Calculated properties

We ran HISS on oxygen interstitial close to the amorphous HfO2/amorphous InGaZn4O7 interface (7.1 Å from interface 1 on the amorphous InGaZn4O7 side, bonds to 1 In, 1 O, 1 Zn in charge state 0 and to 1 Ga, 1 In, 1 Zn in charge state -2) (remark: one site in one model; the defect moves or rebonds away from this site; not converged with the cell's size; the same calculation in HSE06 missed its lab check) and found that its Et − Ev (0/-2), a-InGaZn4O7 is 2.26 eV.
We ran TASK on near-interface oxygen vacancy in a-Al2O3/a-InGaZn4O7 (z = 1.4 Å into a-InGaZn4O7 (z = 0 at interface 2), bonding neighbors: 2 In, 2 Zn) (remark: one site in one model; a metastable level in HSE06; the same calculation in HSE06 missed its lab check) and found that its Et − Ev (+1/0), a-InGaZn4O7 is 1.01 eV.